Within r2SCAN+rVV10 on r2SCAN geometries, cleavage through a sheet of V on Ir sites in the (111) plane of Ir (space group Fm-3m) (3.91 V per nm² or 1 per 4 primitive cells of the plane, neutral cell, cut between atomic planes 2.22 Å apart) (remark: the same calculation in r2SCAN missed its lab check) is found to have a change in the relaxed work of separation per V atom (its segregation energy from the crystal to the new surface, negative if it embrittles) of 0.49 eV and a relative change in the relaxed work of separation (from the pure crystal's) of 5.2 %.